Q: What does LAK on r2SCAN geometries give for an O atom (bonded to 2 In, 1 Ga and 1 Zn; 2.99 Å from the defect) at interstitial H (charge +1; as a hydroxyl; nearest metals Ga at 2.4 Å, Ga at 2.5 Å, Zn at 2.7 Å, Ga at 3.0 Å and Ga at 3.1 Å) in amorphous InGaZnO4 (remark: such values missed their lab check; a learned potential made the glass)?
A: The quadrupole coupling C_Q of ¹⁷O is -3.27 MHz.

Task: estimate the optB88-vdW//rev-vdW-DF2 result for the reaction Co(acac)* → Co(CH3C(O)CHC(CH2)O)* + H* on Al/Co-terminated CoAl(110) (acac: acetylacetonate) (remark: this method puts whole depositions too far uphill; the program warned about an electronic state).
Answer: reaction energy (each species adsorbed separately) -0.26 eV

Task: estimate the transition-state theory on rev-vdW-DF2//r2SCAN+rVV10 result for the reaction Hf(NMe2)4 → Hf(NMe2)3* + NMe2* (Hf(NMe2)4 = tetrakis(dimethylamido)hafnium) at a full inhibitor layer of 1,3-dimethylimidazol-2-ylidene (bound by IMe → C5H7N2* + ½ H2; 3.4 per nm²), less one molecule per cell, on pristine Cu(111) (at a gas pressure of 10 Pa, in a 1.48 nm² simulation cell) (remark: not checked against measurements; the inhibitors move aside, over an unknown barrier; with estimated vibrations).
Answer: log10 of the rate constant of the reaction from the adsorbed state in s⁻¹ (250 °C) -16.4

Q: What does optB88-vdW//r2SCAN+rVV10 give for the reaction O-H* + MoO2Br2 → O-MoOBr2(OH)* on amorphous SiO2 film surface with an areal OH density of 4.1/nm² (1.45 nm² supercell) (remark: not checked against measurements; one patch of a glass that a learned potential made; the slab has a lower form)?
A: The reaction energy (from the separated reactants to the adsorbed products) is -0.39 eV.

Task: estimate the r2SCAN on r2SCAN+rVV10 geometries result for a surface Ti atom (bonded to 5 N, and to Cl of the adsorbate; 0.1 Å below the adsorbate-free surface's top heavy atom) beside intact adsorbed AlMe2Cl on pristine TiN(100) (adsorbed at an areal density of 0.86/nm²).
Answer: Bader charge of Ti (ground state) 1.83 e and Bader charge of Ti (with the core hole, counting its charge) 1.45 e

Q: What does transition-state theory on optB88-vdW//r2SCAN+rVV10 give for the reaction [C2H3O2]* + Hf(NMe2)4 → NMe2* + [C2H3O2]Hf(NMe2)3 (Hf(NMe2)4 = tetrakis(dimethylamido)hafnium) at a full inhibitor layer of acetic acid (bound by AcOH + NH2* → C2H3O2* + NH3; 4.3 per nm²) on amorphous Si3N4 with 4.3 NH2 and 4.3 NH per nm² (1.16 nm² cell, gas at 10 Pa) (remark: not checked against measurements; an unconfirmed saddle; its edge-sharing tetrahedra may be unusually reactive; one patch of a glass that a learned potential made; the slab has a lower form; with estimated vibrations)?
A: The log10 of the net rate per site in s⁻¹, ignoring competing reactions (150 °C) is -15.8, the log10 of the net rate per site in s⁻¹, ignoring competing reactions (250 °C) is -14.0 and the log10 of the net rate per site in s⁻¹, ignoring competing reactions (350 °C) is -12.7.

Task: estimate the DFT-r2SCAN result for a single O2 molecule in an interstitial position in amorphous 1:1 In-Zn oxide (site bordering a void, geometry at charge 0: spin-triplet O2, both O atoms without metal bonds) (remark: a learned potential made the glass; not checked against measurements, and a related check on crystals missed; one site in one model; in a larger cell the conduction band may take its electrons).
Answer: effective correlation energy U 1.90 eV

Task: estimate the transition-state theory on optB88-vdW//r2SCAN+rVV10 result for the reaction O-H* + Ru(dmpd)2 → O-Ru(dmpd)* + Hdmpd (Ru(dmpd)2 = bis(2,4-dimethylpentadienyl)ruthenium) on hydroxylated (-111) surface of monoclinic ZrO2, with 4.5 bridging OH groups per nm² (at a gas pressure of 10 Pa, in a 1.33 nm² simulation cell) (remark: r2SCAN+rVV10 missed its lab check on sticking probabilities).
Answer: Arrhenius activation energy of the reaction from the adsorbed state (250 °C) 1.21 eV, log10 of the rate constant of the reaction from the adsorbed state in s⁻¹ (250 °C) 0.6, log10 of the reverse rate constant in s⁻¹ (250 °C) 6.2 and log10 of the reaction probability per collision (250 °C) -6.9